First-principles data

compound; symmetry; method; result
FeRhSi2Sr2; No. 115; PBEsol; density of states N(E) averaged over approximately E_F ± 0.2 eV 0.736 states/eV per atom
Al2NiPt; No. 119; SevenNet-0 (machine-learned potential); total energy with respect to the Fm-3m structure 62.81 meV/atom